Calculated properties

With r2SCAN, we obtain for Nb-site Ca (CaNb) in Nb$_4$N$_3$ (I4/mmm) (the lowest of the inequivalent sites) a Bader charge on Ca of 1.29 e, a local magnetic moment on Ca of 0 μB, a defect relaxation volume of 4.7 Å³ and a shortest Ca-N interatomic distance of 2.28 Å. With HSE06 on r2SCAN+rVV10 geometries, we obtain for layered hexagonal (held flat) AlN with B on 4.17% of the cation sites and Lu on 4.17% of the cation sites (stress-free, one quasi-random Al44B2Lu2N48 cell) (remark: not checked against measurements) a relative energy (wurtzite phase = 0) of 252.9 meV per formula unit. Calculations on Mg on Ga's site next to a vacancy of Ga in wurtzite GaN (P63mc) (net spin 2 μB at charge 0 and 3 μB at charge -1, in a metastable form at charge 0) with HSE06 (remark: may be a broken-symmetry spin state; the spin is unsure; the carrier's state changes on the way, so the curve is extrapolated; the carrier changes its orbital on the way; such barriers missed their lab check, and real ones can be far lower) yield a non-radiative electron-capture barrier by Marcus theory, starting from charge state 0 of 1.56 eV. With DD-RSH-CAM, we obtain for Pd at an interstitial site ($\mathrm{Pd_{i}}$) in Si$_2$ON$_2$ (Cmc2$_1$) (remark: a lower state may be missing; less sure for a partly filled d or f shell; a charge may not be stable; the carriers may be the host's own; the host's gap may be too wide; this method missed its lab check) a (2-/4-) CTL below the CBM of 0.22 eV. Calculations on the gas-phase dissociative ionization e⁻ + Ni(CO)2(NCMe) → Ni(CO)(NCMe) + CO⁺ + 2 e⁻ (NCMe: acetonitrile) with CCSD(T)//ωB97X-D3(BJ) (remark: not checked against measurements; some of this molecule's thresholds have a large triples correction) yield a thermochemical threshold E$_{th}$(0 K) of 15.19 eV. With r2SCAN+rVV10//rev-vdW-DF2, we obtain for the dissociation of adsorbed N$_2$H$_4$ into 2 adsorbed NH$_2$ on Ru(10-15) with 8.9 preadsorbed NH per nm² (1.35 nm² cell) (remark: the same calculation in rev-vdW-DF2 missed its lab check on clean surfaces' barriers; the layer rearranges into a higher form than its reference, and a lower one may exist) an E$_{TS}$ − E$_{IS}$, with the adsorbed reactant as initial state of 0.74 eV, a reverse barrier referenced to the products adsorbed separately of 3.07 eV and a TS energy shift, covered minus clean surface, gas-referenced of 1.30 eV. With ωB97X-D3(BJ), we obtain for the reactant complex of the gas-phase protolysis MoCp2Cl2 + HCl → MoCpCl3 + CpH (singlet) a d(H–C) for the bond formed by the reaction of 3.06 Å and a Mayer bond order of the H–C bond formed in the reaction of 0.00. With r2SCAN+rVV10//rev-vdW-DF2, we obtain for the reaction RuCl(CO)$_3$* + AlH$_3$Cl* → RuHCl(CO)$_3$* + AlH$_2$Cl* on the Al/Ru-terminated RuAl(110) surface (remark: this method puts whole depositions too far uphill; the slab's lower magnetic state isn't used) an energy change of the surface reaction, each species adsorbed on its own of -0.51 eV.